{"formula": "P impurity at the bcc W Σ5 (310)[001] symmetric tilt GB", "case": "interstitial occupancy, solute areal density of 6.3×10¹⁴ cm⁻²", "xc": "LAK + Landauer transport", "remark": "the same calculation in r2SCAN missed its lab check on pure metals' clean boundaries; the solute changed the boundary's structure; may not be converged", "excess specific resistance relative to the clean boundary [fΩ m²]": 0.46, "RA product [fΩ m²]": 1.74, "average probability of electron reflection [%]": 57.2, "Landauer conductance per unit cross-sectional area [×10¹⁵ S/m²]": 0.3281}